| compound | space group | system | method | remark | result |
|---|---|---|---|---|---|
| one Kr atom on free-standing monolayer h-BN with a six-atom hole (one ring) whose 6 rim atoms each carry one H | - | - | r2SCAN+rVV10 | - | zero-point correction to the energy relative to the free gas (at the transition state for passing through) 0.018 eV |
| Ir(111), with a quarter layer of O in fcc hollows (2×2) | - | N atom (bonded to 2 C and Ti, and to Ir of the surface; one of 2 alike) of intact adsorbed Ti(NMe2)4, coverage 0.98 per nm² | RPBE ΔSCF on r2SCAN+rVV10 geometries | not checked against measurements; partly dissociated, with a bond stretched by over 18% | core-level N 1s binding-energy shift (relative to N bonded to 2 C and Ti in gaseous Ti(NMe2)4, after adding the adsorbate-free surface's work function) 0.48 eV |
| one Pd atom on free-standing pristine monolayer 1H-WSe2 | - | - | rev-vdW-DF2 on r2SCAN+rVV10 geometries | not checked against measurements | barrier to pass through the sheet from where it lands 3.73 eV |
| [1-100]-tilt (11-21) symmetric grain boundary in hexagonal close-packed titanium | - | - | PBEsol | not checked against measurements; a lower structure may exist; may depend on the cell's size | work of separation 4.19 J/m² |
| In adatom on free-standing graphene with a 21.8° tilt grain boundary of pentagon-heptagon pairs | - | where it lands | r2SCAN+rVV10 | this method missed its lab check | distance from the sheet's mid-plane 2.44 Å |
| gaseous CO(OH)2⁺ | - | doublet, cation of: carbonic acid | ωB97X-D3(BJ) | - | zero-point energy 1.038 eV; lowest harmonic wavenumber 445 cm-1; highest harmonic wavenumber 3682 cm-1 |
| amorphous TiO2 with 4.1 OH per nm² | - | reaction C4H9S* + H* → BuSH at a full inhibitor layer of butanethiol (bound by BuSH + OH* → C4H9S* + H2O; 2.7 per nm²), 1.46 nm² cell | transition-state theory on optB88-vdW//r2SCAN+rVV10 | r2SCAN+rVV10 missed its lab check on layers' densities and losses; a higher saddle may lie on the way; one patch of a glass that a learned potential made; the reference surface relaxed to a lower form | Arrhenius activation energy of the forward reaction (250 °C) 0.78 eV; log10 of the rate constant of the forward reaction in s⁻¹ (250 °C) 5.2; log10 of the reverse rate constant in s⁻¹ (250 °C) 1.7 |
| reaction Si2Cl6(a) → SiCl2SiCl3(a) + Cl(a) on PtSi(011), Si termination, b < a < c axis convention | - | - | RPBE//rev-vdW-DF2 | the reactant is unbound in this method, so this means little | activation barrier from the adsorbed reactant 0.84 eV |
| aluminium | Fm-3m, no. 225 | pair of substitutional copper atoms on the Al sublattice, 108-site supercell, 4.01 Å apart, on lattice sites 3.99 Å apart, sharing 4 host neighbours | PBEsol on rescaled r2SCAN geometries | the same calculation in r2SCAN missed its lab check on indium's pairs in Cu and Ag; takes r2SCAN's k-mesh correction, which is too large for this functional; may not be converged with the k-mesh | binding energy (positive if they attract) 0.033 eV |
| formation of TiCpCl2* and AlCl4* from TiCpCl3* and AlCl3* on the Al-terminated γ-TiAl(110) slab | - | - | harmonic transition-state theory on optB88-vdW//rev-vdW-DF2 | the same calculation in rev-vdW-DF2 missed its lab check on barriers; DFT didn't follow the whole path; further bonds break past the saddle | log10 of the forward rate constant in s⁻¹ (200 °C, per site at unit coverages) 8.0; log10 of the forward rate constant in s⁻¹ (300 °C, per site at unit coverages) 8.5; log10 of the forward rate constant in s⁻¹ (400 °C, per site at unit coverages) 8.9; log10 of the backward rate constant in s⁻¹ (300 °C, per site at unit coverages) 5.8 |
| borophosphosilicate glass with three B and two P to 14 Si (modelled as Si28B6P4O75) | - | reaction P-O + H2O → P-OH + H-O of one molecule with one P-O bond, mean over 3 typical bonds | r2SCAN on r2SCAN+rVV10 geometries | the same calculation in r2SCAN+rVV10 missed its lab check on reaction energies; the glass is a bond-switching model | reaction energy (from the free gas and the empty glass, negative if favourable) -0.31 eV |
| amorphous SiO2 surface with an OH density of 4.1 nm⁻² | - | reaction O-H* + Ru(EtCp)2 → O-Ru(EtCp)* + EtCpH (Ru(EtCp)2 = bis(ethylcyclopentadienyl)ruthenium) at a full inhibitor layer of butyl(dimethylamino)dimethylsilane (bound by SiMe2(nBu)(NMe2) + H* → SiC6H15* + C2H7N; 2.1 per nm²), less one molecule per cell,, 1.45 nm² cell, gas at 10 Pa | transition-state theory on r2SCAN+rVV10 | not checked against measurements; an unconfirmed saddle; one patch of a glass that a learned potential made; the slab has a lower form; with estimated vibrations | Arrhenius activation energy of the reaction from the adsorbed state (250 °C) 2.03 eV; log10 of the prefactor of the reaction from the adsorbed state in s⁻¹ (250 °C) 12.0; log10 of the rate constant of the reaction from the adsorbed state in s⁻¹ (250 °C) -7.7; log10 of the reverse rate constant in s⁻¹ (250 °C) 7.7; log10 of the reaction probability per collision (250 °C) -19.9 |
| amorphous-phase Ga2O3 | - | O atom (neighbours Ga at 1.92 Å (which has 5 O), Ga at 1.96 Å (3 O), Ga at 2.03 Å (5 O), Ga at 2.10 Å (5 O); 3.53 Å from the defect) at an O vacancy (charge 0; the missing O was bonded to 3 Ga; nearest metals Ga at 1.2 Å, Ga at 1.9 Å, Ga at 2.5 Å, Ga at 3.3 Å and Ga at 3.4 Å), 1 eV broadening, energy scale calibrated to ZnO's measured peak | r2SCAN with half a core hole | not checked against measurements; a learned potential made the glass; includes a lasting rearrangement of the glass | peak cross-section of the O K-edge absorption (1st of 6 peaks) 1.01 Mb; peak cross-section of the O K-edge absorption (2nd of 6 peaks) 0.90 Mb; peak cross-section of the O K-edge absorption (3rd of 6 peaks) 0.82 Mb; peak cross-section of the O K-edge absorption (4th of 6 peaks) 1.22 Mb; peak cross-section of the O K-edge absorption (5th of 6 peaks) 0.52 Mb; peak cross-section of the O K-edge absorption (6th of 6 peaks) 0.50 Mb |
| brookite cell of 8 TiO2 units with hafnium on 4 of its titanium sites | - | one quasi-random cell, stress-free, space group P1 | r2SCAN+rVV10 | not checked against measurements; the brookite cell's phonons weren't tested | shortest lattice constant 5.296 Å; middle lattice constant 5.582 Å; longest lattice constant 9.542 Å; volume per formula unit 35.25 Å³; largest displacement from an ideal site 0.22 Å |
| gaseous FeI2 | - | - | PBE0-D3(BJ) | - | dipole moment 0.00 D; HOMO energy -7.71 eV; calculated HOMO-LUMO gap 4.07 eV; zero-point energy 3.6 kJ/mol; standard entropy at 298 K 325 J/(mol K); harmonic wavenumber of the strongest infrared band 347 cm-1 |
| one Sn atom on free-standing pristine monolayer GaS | - | where it lands, in a periodic sheet of 64 atoms | HSE06+rVV10 on r2SCAN+rVV10 geometries | - | highest filled level relative to the vacuum (on the atom's side) -4.56 eV; lowest empty level relative to the vacuum (on the atom's side) -3.78 eV |
| amorphous In-Ga-Zn oxide (In:Ga:Zn = 1:1:2) | - | O atom (neighbours Ga at 1.81 Å (which has 4 O), Zn at 1.93 Å (5 O), Zn at 2.00 Å (4 O)), defect-free, quenched sample 3, 1 eV broadening, energy scale calibrated to ZnO's measured peak | r2SCAN with a full core hole | such values missed their lab check; a learned potential made the glass | onset of the O K-edge absorption (where the cross-section reaches 0.25 Mb) 532.14 eV; centroid of the O K-edge absorption (over 528 to 548 eV) 538.36 eV; peak energy of the O K-edge absorption (1st of 2 peaks) 535.6 eV; peak energy of the O K-edge absorption (2nd of 2 peaks) 541.1 eV |
| product complex of the gas-phase protolysis Mo(N(CH3)2)4 + HCl → Mo(N(CH3)2)3Cl + HN(CH3)2 | - | singlet | PW6B95-D3(BJ)//ωB97X-D3(BJ) | not checked against measurements | enthalpy at 298 K relative to the separated reactants -118.2 kJ/mol |
| reactant complex of the gas-phase abstraction Ir(acac)(CO)2 + OH → Ir(CH3C(O)CHC(CH2)O)(CO)2 + H2O | - | doublet; acac: acetylacetonate | ωB97X-D3(BJ) | - | C-H distance (bond that the reaction breaks) 1.10 Å; C-H Mayer bond order (bond that the reaction breaks) 0.95; O-H distance (bond that the reaction forms) 4.20 Å; O-H Mayer bond order (bond that the reaction forms) 0.00 |
| molybdenum | Im-3m, no. 229 | freestanding 0.18-nm-thick (111)-oriented thin film, 2 atomic layers | PBEsol on rescaled r2SCAN geometries | - | largest atomic magnetic moment 1.88 μB; lowest atomic magnetic moment (negative if opposed to the largest) -1.88 μB; net sum of the atomic magnetic moments (per 2-atom cell) 0.00 μB |
| C15 MgCu2 | - | - | r2SCAN | not checked against measurements | share of the projected density of states at the Fermi level (Mg s orbitals) 14 %; share of the projected density of states at the Fermi level (Mg p orbitals) 16 %; share of the projected density of states at the Fermi level (Cu s orbitals) 18 %; share of the projected density of states at the Fermi level (Cu p orbitals) 32 %; share of the projected density of states at the Fermi level (Cu d orbitals) 21 % |
| gas-phase reaction PtCl2(CO)2 → PtCl2(CO) + CO | - | - | r2SCAN-D4//PBE0-D3(BJ) | not checked against measurements | reaction enthalpy at 298 K 188.5 kJ/mol |
| P42/nmc tetragonal HfO2, Er on 18.8% of cation sites, compensating O vacancies on 4.69% of O sites | - | stress-free, one quasi-random Hf26Er6O61 cell | HSE06 | not checked against measurements; the tetragonal cell is distorted, and is tetragonal only on average; nearer to cubic than to tetragonal | shortest edge of the pseudocubic cell 5.117 Å; middle edge of the pseudocubic cell 5.125 Å; longest edge of the pseudocubic cell 5.149 Å |
| lutetium-doped wurtzite Al0.83Sc0.17N (4.17% of cation sites) | - | stress-free, one quasi-random Al38Sc8Lu2N48 cell, single domain | PBEsol | the same calculation in r2SCAN+rVV10 missed its lab check | piezoelectric constant d33 13.6 pm/V; piezoelectric constant d31 -5.3 pm/V; piezoelectric constant d15 -3.2 pm/V; piezoelectric constant d33,f of a clamped film (along c) 8.33 pm/V |